Simulation summary

We ran r2SCAN on a Ga atom (bonded to 5 O; 2.63 Å from the defect) at interstitial H (charge -1; as a hydroxyl; nearest metals Ga at 2.4 Å, Ga at 2.5 Å, Zn at 2.5 Å, Ga at 2.6 Å and In at 2.7 Å) in amorphous InGaZnO4 (cooled at 3 K/ps) (remark: such values missed their lab check; a learned potential made the glass; metals trap two of the electrons, and in HSE06 such forms are almost never as stable as charge +1; includes a lasting rearrangement of the glass) and found that its quadrupole coupling C_Q of ⁷¹Ga is -8.3 MHz and its field-gradient asymmetry η is 0.76.

We ran HSE06 on an O vacancy holding one H (charge 0; as H on metal; the missing O was bonded to 3 Ga; nearest metals Ga at 1.6 Å, Ga at 1.8 Å, Ga at 2.0 Å, Ga at 3.5 Å and Ga at 3.5 Å) in a-Ga-Zn-O (cation ratio Ga:Zn = 5:1) (remark: not checked against measurements; a learned potential made the glass; the structure isn't a minimum in HSE06) and found that its energy relative to the mean of the two neighbouring charge states (positive if this form is never stable) is 0.80 eV.

When Mg on Ti's site in anatase TiO2 (I41/amd) (charge 0) is calculated with r2SCAN (remark: metastable, as the same atoms form a lower defect), the Bader charge of Ti (mean over 3 atoms 3.7 Å from the defect's centre) is 2.32 e, the Bader charge of O (mean over 2 atoms 3.8 Å from the defect's centre) is -1.16 e and the Bader charge of O (one atom 3.9 Å from the defect's centre) is -0.66 e.

We ran r²SCAN+rVV10 on the reaction Hf(NMe2)4 → C8H23HfN4* + H* (by C-H scission, on the surface's metal atoms; Hf(NMe2)4 = tetrakis(dimethylamido)hafnium) at a full inhibitor layer of butanethiol (bound by BuSH → C4H9S* + ½ H2; 5.6 per nm²), less one molecule per cell, on bare TiN(100) (1.78 nm² cell) (remark: not checked against measurements; from a constrained structure, not a true saddle; the reference layer relaxed to a lower form) and found that its transition-state energy (relative to the separated reactants) is 2.76 eV and its shift of the transition-state energy by the inhibitor (inhibited less uninhibited surface, each at its best site) is 4.83 eV.

We ran ωB97M-V//r²SCAN+rVV10 on acetic acid adsorbed on GaN(0001), with NH2 on three in four of the top Ga atoms and NH3 on the rest (not dissociated, surface concentration 0.95E14 cm-2) (remark: not checked against measurements; the slab has an unscreened polarization field; at best metastable, as a reacted form is lower in r2SCAN+rVV10) and found that its adsorption energy (negative if bound) is -0.57 eV.

We ran r2SCAN on the vacancy–vacancy complex (V_O–V_Hf) in monoclinic hafnia (lowest-energy configuration for each charge state) (remark: not checked against measurements) and found that its relaxation volume (charge -2, Fermi level at the valence band top) is 5.0 Å³, its relaxation volume (charge -2, Fermi level at the conduction band bottom) is 3.3 Å³, its slope of the formation energy with tensile biaxial strain in the (001) plane (charge -2, Fermi level at the valence band top) is -114 meV/% and its slope of the formation energy with tensile strain under uniaxial stress along [100] (charge -2, Fermi level at the valence band top) is -99 meV/%.

When the gas-phase dissociative electron attachment e⁻ + SiMe2(NHSiMe3) → SiMe2⁻ + NHSiMe3 is calculated with B2GP-PLYP-D3(BJ)//ωB97X-D3(BJ) (remark: not checked against measurements), the thermochemical threshold energy at 0 K is 3.40 eV.

When Cu substituting for Al at the coincidence interface of Al-terminated θ-CuAl2(001) with O-terminated α-quartz SiO2(0001) (one antisite atom per 1.08 nm², 3:5 coincidence of surface cells, 15° rotation, SiO₂ strained by 3.5% and -0.4%) is calculated with r2SCAN (remark: not checked against measurements; an idealized interface, with no sites tried inside the SiO2; the partner has distorted; a lower structure may exist; the conductor would break within itself first; the fracture surfaces are metastable; the bare oxygen-rich face may have a lower form), the free-surface segregation energy from a substitutional site in bulk CuAl2 (negative if bound) (antisite atom on the CuAl2 fracture surface) is -0.26 eV.

We ran RPBE//r²SCAN+rVV10 on the reaction La* + 3 F* + en(g) → La vacancy + LaF3(en)(g) (en = ethylenediamine) at a top La atom (originally bonded to 9 F) on (0001)-oriented LaF₃ surface (lateral cell area of 1.33 nm²) (remark: not checked against measurements) and found that its overall reaction energy per atom removed is 1.93 eV.

We ran ωB97M-V//ωB97X-D3(BJ) on the gas-phase dissociation MeCHO → CH2CHO + H (parent molecule: acetaldehyde) (remark: not checked against measurements) and found that its bond dissociation energy at 0 K is 4.03 eV.

We ran CCSD(T)//ωB97X-D3(BJ) on RuO₂F₂ → RuO₂F + F (gas phase) (remark: not checked against measurements; some of this molecule's thresholds have a large triples correction) and found that its bond dissociation energy at 0 K is 3.06 eV.

When the reaction W(N(CH3)2)* + H* → W* + HN(CH3)2* on Si-terminated tetragonal WSi2(112) is calculated with RPBE//rev-vdW-DF2 (remark: only an estimate, as no saddle converged), the activation barrier from the separately adsorbed reactants is 1.85 eV.

When a Ga atom (bonded to 4 O at 1.83 to 1.90 Å) (the lower in coupling of 2 such) in non-crystalline In–Ga–Zn oxide with [In]:[Ga]:[Zn] = 4:2:3 (pristine, quenched model 3) is calculated with r2SCAN (remark: such values missed their lab check; a learned potential made the glass; the sign means little, as η is near 1), the quadrupole coupling C_Q of ⁷¹Ga is 8.4 MHz and the field-gradient asymmetry η is 1.

We ran B3LYP-D4/C-PCM with no outer waters on the aqueous [Ti(C₂H₇O₇P₂)(OH)(H₂O)₃]²⁺ ion (octahedral, singlet, ligand bound by 2 phosphoryl O, protonated at alcohol O and phosphoryl O ×3; ligand, in any protonation state: 1-hydroxyethane-1,1-diphosphonate) and found that its O-H bond length of the most positive H is 0.976 Å, its zero-point energy is 545.5 kJ/mol and its coordination number of Ti is 6.

We ran RPBE on cluster of 4 Ni atoms on Cu(100) (lowest-energy geometry found, no chemical reaction with the support) (remark: the same calculation in r2SCAN+rVV10 missed its lab check; a larger cell may hold a lower, longer shape) and found that its binding energy per atom against isolated adatoms (positive if bound) is 0.43 eV, its energy to detach one atom as an isolated adatom is 0.87 eV, its energy per atom relative to the bulk metal is 0.74 eV, its binding energy per atom against free atoms (positive if bound) is 3.39 eV and its energy to split into adsorbed clusters of 2 and 2 atoms is 0.84 eV.

We ran DLPNO-CCSD(T)/CBS//B3LYP-D4 plus ωB97M-V/SMD solvation on the aqueous reaction H2O + H12Si6 (SMILES [SiH2]1[SiH2][SiH2][SiH2][SiH2][SiH2]1) → SiH2(OH)(SiH2SiH2SiH2SiH2SiH3) (undissociated molecules at 1 mol/L in pure water, no explicit solvent) (remark: checked against only a few measurements) and found that its Gibbs energy of reaction at 25 °C is -31.7 kJ/mol.

We ran optB88-vdW//rev-vdW-DF2 on Ir4Si5 (P21/m) (remark: not checked against measurements) and found that its harmonic free energy of formation at 200 °C is -0.580 eV/atom, its harmonic free energy of formation at 300 °C is -0.580 eV/atom and its harmonic free energy of formation at 400 °C is -0.580 eV/atom.

When a surface Sn atom (bonded to 5 O, and to Cl of the adsorbate; 1.3 Å below the adsorbate-free surface's top heavy atom) beside the adsorbed product of the step HfCl4 → HfCl3* + Cl* on pristine (110) facet of rutile-type SnO₂ (surface concentration Γ = 0.78 nm⁻²) is calculated with HSE06 ΔSCF on r²SCAN+rVV10 geometries (remark: its lab check passed, but had no case like this; its calibration, in a metal, may not carry over; the product may have lower forms), the core-level Sn 3d5/2 binding energy (from the vacuum level of the adsorbate-free surface, calibrated to one measured line) is 493.40 eV.

We ran rev-vdW-DF2 on CH₂CHC(ads) → CHCHC(ads) + H(ads) on the Ru(101̄1) surface (remark: this method missed its lab check) and found that its activation barrier from the adsorbed reactant is 0.32 eV.

We ran LDA on perovskite CaTiO3 with 1 Y for Ti and 1 Ta for Ti in 8 formula units (lowest arrangement found, stress-free, space group P1, pseudocubic axes a ≤ b ≤ c) (remark: the same calculation in r2SCAN+rVV10 missed its lab check; the cell is polar, so this may be a frozen ferroelectric's response) and found that its soft-mode frequency along a is 100 cm-1, its soft-mode frequency along b is 69 cm-1, its soft-mode frequency along c is 125 cm-1, its soft-mode share of the ionic permittivity along a is 0.31, its soft-mode share of the ionic permittivity along b is 0.51 and its soft-mode share of the ionic permittivity along c is 0.12.

When hydrogen replacing oxygen (H_O) in c-indium(III) oxide (defect charge of +1) is calculated with HSE06 (remark: rough, as an atom is too loosely held to be harmonic), the on-site force constant of H (softest direction) is 1.5 eV/Å², the on-site force constant of H (intermediate direction) is 2.3 eV/Å² and the on-site force constant of H (stiffest direction) is 4.3 eV/Å².

We ran binary-encounter-Bethe (BEB) theory on Hartree-Fock orbitals with an ωB97M-V threshold on gaseous NiH(acac) (name: (acetylacetonato)hydridonickel) (remark: not checked against measurements; its ionization threshold is unsure; Hartree-Fock's electronic state may differ from DFT's) and found that its electron-impact ionization rate coefficient (Maxwellian electrons, kT = 2 eV) is 3.9e-16 m³/s, its electron-impact ionization rate coefficient (Maxwellian electrons, kT = 3 eV) is 2.9e-15 m³/s, its electron-impact ionization rate coefficient (Maxwellian electrons, kT = 5 eV) is 1.8e-14 m³/s and its electron-impact ionization rate coefficient (Maxwellian electrons, kT = 10 eV) is 9.8e-14 m³/s.

When the nitrogen–magnesium complex (N_O–Mg_Si) in α-quartz silica (P3₂21, no. 154) (charge +2, C1 symmetry, atom: the defect's N, with 2 O as neighbours) is calculated with r2SCAN, the bond angle O-N-O is 107 degrees.

We ran ωB97X-D3(BJ) on the addition reaction OsO₄ + NH₃ → OsO₃(NH₂)(OH) in the gas phase and found that its activation entropy at 298 K and 1 bar (from separated reactants, singlet path) is -140.7 J/(mol K) and its zero-point contribution to the activation enthalpy (from separated reactants, singlet path) is 0.1 kJ/mol.